Calculated properties

A Sb dopant on a Ti site (Sb_{Ti}) in ordered Hf0.5Ti0.5Se2 (space group P-3m1, no. 164) (1 in 4) was studied in MACE-MPA-0 (machine-learned potential) (remark: doubtful: it includes the strain energy of another functional's geometry), where its energy of substitution equals 2.75 eV.
A two-dimensional (2D) nanosheet of 2H-tin disulfide (space group P-3m1, no. 164) (3 layers) was studied in PBE+D3(BJ), where its valence band maximum below the vacuum level equals 6.67 eV. In experiments on SnS2 (P-3m1), the ionisation energy is 6.44 eV (single crystal, 300 K, slight surface contamination, possible band bending, XPS).
A (100) slab of hafnium oxide (HfO2) (space group P42/nmc, no. 137) (3.6 Å film) was studied in rSCAN, where its calculated min. direct gap equals 4.481 eV. In experiments on bulk HfO2 (phase not stated), the smallest direct gap is 5.9 eV.
Within DFT (PBEsol), Ti substituting for V in VOF (space group R-3m) (1 in 8) is found to have a length of lattice vector a of 3.364 angstrom, a c-axis length of 17.59 angstrom, a mean dopant-site bond length (CN = 8) of 2.126 angstrom and a lattice volume change on a per-atom basis of 0.592 %.
Within DFT (PBEsol), a Ge dopant on a Sb site (Ge_{Sb}) (next to 1 Al and 3 Ga) in ordered Ga0.5Al0.5P0.5Sb0.5 (space group R3m, no. 160) (1 in 8) is found to have a length of lattice vector a of 4.057 angstrom, a c-axis length of 40.43 angstrom, a mean dopant-site bond length (CN = 4) of 2.420 angstrom and a lattice volume change on a per-atom basis of -1.764 %.
Within optB86b-vdW, Br substituting for Te in SnSiTe (space group P4/nmm) (1 in 8) is found to have a D(E) averaged from about 0.4 eV below to about 0.4 eV above EF of 0.400 states/eV per atom.
Within MACE-MPA-0 (machine-learned potential), the (0001) surface of BaSn3 (space group P63/mmc) (5.4 Å film) is found to have an E_surf of 0.29 J m⁻².
Within vdW-DF-cx, a (100) slab of Al4CuIr (space group I422, no. 97) (9.1 Å film) (remark: doubtful: it includes the strain energy of another functional's geometry) is found to have an E_surf of 1.85 J m⁻².
Within rev-vdW-DF2, As substituting for S (site 1 of 6) in TaMo3S6Se2 (space group Pm) (16.7% As) is found to have a D(E) averaged from about 0.4 eV below to about 0.4 eV above EF of 0.368 states/eV per atom.
An As dopant on a Se site (As_{Se}) (site 1 of 2) in ordered ZnS0.75Se0.25 (space group P3m1, no. 156) (16.7% As) was studied in DFT (PBE), where its length of lattice vector a equals 3.885 angstrom, its c-axis length equals 25.61 angstrom, its mean dopant-site bond length (CN = 4) equals 2.411 angstrom and its lattice volume change on a per-atom basis equals -0.093 %.
Within DFT (LDA), Bi4S5Te (space group C2/m) is found to have a directionally averaged hole effective mass (harmonic mean) of 0.327 mₑ.
ordered Al1.5Ga0.5SbBi (space group C2, no. 5) was studied in DFT (PBE), where its formation energy from the elements equals -0.05 eV per atom.
Within DFT (PBE), a (11-20) slab of ordered InP0.5Sb0.5 (space group R3m, no. 160) (6.7 Å film) is found to have a valence band maximum below the vacuum level of 4.86 eV.
Within SCAN, ZrTaO4 (space group I41md) (remark: doubtful: it includes the strain energy of another functional's geometry) is found to have a formation energy from the elements of -3.24 eV per atom.
A (111) slab of ZnAg3 (space group Pm-3m, no. 221) (9.2 Å film) was studied in revPBE (remark: doubtful), where its D(E) averaged from about 0.2 eV below to about 0.2 eV above EF equals 0.341 states/eV per atom.
spinel magnesium indium oxide was studied in r2SCAN+D4, where its calculated width of the largest electronic gap close to EF equals 2.637 eV and its calculated energy gap between occupied and unoccupied states equals 2.637 eV.
A neutral Sb interstitial in In3AsSb2 (space group I-4m2) (30-atom cell, from the pure elements) was studied in BLYP (remark: doubtful: it includes the strain energy of another functional's geometry), where its formation enthalpy equals 3.53 eV.
Within HSE06@PBE, a (11-20) slab of AlIn2As3 (space group P3m1, no. 156) (8.4 Å film) is found to have an electron affinity of 3.70 eV.
A two-dimensional (2D) nanosheet of SnTaSe4 (space group P2/m, no. 10) (2 layers) was studied in DFT (LDA), where its work function equals 5.70 eV.
Within MACE-MPA-0+D3(BJ) (machine-learned potential), the (11-20) surface of Li2TaNbO6 (space group R-3) (7.7 Å film) is found to have an E_surf of 1.39 J m⁻².
Within r2SCAN+SOC, a Sc dopant on a Ti site (Sc_{Ti}) in B27-titanium monoboride (1 in 16) (remark: doubtful: it includes the strain energy of another functional's geometry) is found to have an energy of substitution of 1.14 eV.
Within DFT (r2SCAN), a (110) slab of NbTiSi4 (space group F222, no. 22) (6.2 Å film) is found to have a D(E) averaged from about 0.2 eV below to about 0.2 eV above EF of 0.547 states/eV per atom.
A Li dopant on a Mg site (Li_{Mg}) (site 1 of 2) in clinoenstatite-type magnesium metagermanate (12.5% Li) was studied in DFT (PBE), where its cell spin magnetic moment equals 1 μB and its maximum atom-resolved spin moment equals 0.220 μB.
Within DFT (PBE), lithium arsenate (Li3AsO4) (space group Pmn21, no. 31) (remark: doubtful: it includes the strain energy of another functional's geometry) is found to have a formation energy from the elements of -1.89 eV per atom. In experiments on it, the formation enthalpy is -1702.4 kJ/mol (298 K).
La3YO6 (space group Pm) was studied in hybrid DFT (HSE06), where its calculated width of the largest electronic gap close to EF equals 5.340 eV and its calculated energy gap between occupied and unoccupied states equals 5.340 eV.
A (010) slab of AlGa2As3 (space group Imm2, no. 44) (18.3 Å film) was studied in PBE0@PBE, where its electron affinity equals 3.53 eV.
ordered MoTe1.5S0.5 (space group Cm, no. 8) was studied in DFT (r2SCAN), where its calculated electronic band gap equals 0.75 eV.
Sb3O7F (space group Cmmm, no. 65) was studied in DFT (PBE), where its formation energy from the elements equals -1.32 eV per atom.
Within SevenNet-0+D3(BJ) (machine-learned potential), a neutral Al monovacancy (V_{Al}) in cubic spinel zinc thioaluminate (28-atom cell, from the pure elements) is found to have a formation enthalpy of 5.60 eV.
A two-dimensional (2D) nanosheet of indium monotelluride (InTe) (space group R3m, no. 160) (1 layer) was studied in PBE+D3(BJ), where its valence band maximum below the vacuum level equals 5.47 eV.
Within PBE+D3, vacancy-ordered double perovskite cesium hexachlorostannate (space group Fm-3m, no. 225) is found to have a calculated electronic band gap of 2.67 eV. Experiment gives Cs2SnCl6 (Fm-3m) a band gap of 3.9 eV (vacancy-ordered double perovskite).
A sheet of In2SeS (space group Cm) (1 layer) was studied in PET-OMat-S+D3(BJ) (machine-learned potential), where its cleavage energy Ecl equals 0.30 J m⁻².